- thortveitite-type scandium digermanate (space group C2/m), Al dopant on a Ge site: r2SCAN with HSE06 band edges (remark: further charges may be stable; The perfect crystal gains by a distortion that a defect or a carrier set off in another calculation, so it is probably unstable at 0 K, and these numbers are for the undistorted form) mean phonon energy ħω for electron capture at q = 0 56 meV